{"formula": "Al on Si's site near the interface of SiO2 on the polar faces of Al0.25Ga0.75N", "case": "2.4 Å into the amorphous SiO2 from interface 1, the metal face, (0001), of Al0.25Ga0.75N against SiO2, at a site bonded to 4 O", "xc": "HISS", "remark": "one site in one model; shallow levels aren't counted", "energetically favoured charge state with EF at the top of the Al₀.₂₅Ga₀.₇₅N valence band [e]": 1, "stable charge state at the CBM of Al₀.₂₅Ga₀.₇₅N [e]": -1}
{"formula": "Ga_Si near the Si₃N₄/Al₀.₂₅Ga₀.₇₅N polar-face interfaces", "case": "Al₀.₂₅Ga₀.₇₅N(0001) metal face/a-Si₃N₄ interface 1, 1.7 Å into the Si₃N₄, at a site bonded to 4 N", "xc": "hybrid DFT (HSE06)", "remark": "one site in one model; shallow levels aren't counted", "energetically favoured charge state with EF at the top of the Al₀.₂₅Ga₀.₇₅N valence band [e]": 1, "stable charge state at the CBM of Al₀.₂₅Ga₀.₇₅N [e]": -1}